Computed values

r2SCAN gives Ir2LaScTa [I-4m2] a colour CIELAB (L*) of 76, a colour CIELAB (a*) of 3, a colour CIELAB (b*) of 7 and a colour CIELAB (C*) of 8. r²SCAN+rVV10 gives tetragonal IrRbRhSb<sub>2</sub> [I-4m2] a colour CIELAB (L*) of 73, a colour CIELAB (a*) of -7, a colour CIELAB (b*) of 7 and a colour CIELAB (C*) of 10.